Calculated properties

amorphous 1:4:1 indium-gallium-zinc oxide, O atom (bonded to 1 Ga and 2 Zn; 3.67 Å from the defect) at interstitial H (charge +1; as a hydroxyl; nearest metals Zn at 2.5 Å, Ga at 2.5 Å, Ga at 2.6 Å, Zn at 2.6 Å and Ga at 2.7 Å) | LAK on r2SCAN geometries (remark: such values missed their lab check; a learned potential made the glass) | quadrupole coupling C_Q of ¹⁷O 5.07 MHz
Mo3Si (space group Pm-3n), Br migration by the interstitial mechanism | DFT (r2SCAN) (remark: not checked against measurements; the small cell strains the interstitial, raising its energy; the small cell strains the saddle, raising its energy) | migration barrier for diffusion in three dimensions (without zero-point energy) 0.14 eV | migration barrier for diffusion in three dimensions (with zero-point energy) 0.13 eV
HfO2 (space group Pca21), C on O's site next to Si on Hf's site, charge +2, at a 4-fold site of O, C1 symmetry, local vibrational mode: the highest of 3, shared by the defect's C and Si | DFT (r2SCAN) (remark: its lab check passed, but had no case like this; the structure may be metastable in r2SCAN) | harmonic wavenumber 953 cm-1 | harmonic wavenumber (96-site cell, one k-point) 962 cm-1 | harmonic wavenumber (¹³C in place of ¹²C at the defect's C) 933 cm-1 | harmonic wavenumber (³⁰Si in place of ²⁸Si at the defect's Si) 948 cm-1
nickel disilicide (space group Fm-3m, no. 225), F interstitial migration, at 1 bar F2, assuming a dilute solution and no compound formation | r2SCAN + harmonic transition-state theory (remark: not checked against measurements) | log10 of the permeability in atoms/(m s) (400 °C) 13.5 | log10 of the permeability in atoms/(m s) (800 °C) 15.4